Measurements on MgGeP2 (sphalerite, F-43m) find a density of 2.92 g/cm³ (298 K, X-ray). Within r²SCAN+rVV10, magnesium germanium diphosphide (space group Pna2_1) is found to have a density ρ of 3.00 g/cc, a signed distance to the hull of all other phases (positive above) of 14 meV per atom and an E_coh of 3.63 eV per atom.

Experimentally, LaBr3 (P63/m) has a density of 5.057 g/cm³ (298 K) and a cohesive energy of 4.32 eV per atom (heats of formation). hexagonal lanthanum tribromide was studied in r²SCAN+rVV10, where its density ρ equals 5.08 g/cc and its E_coh equals 4.47 eV per atom.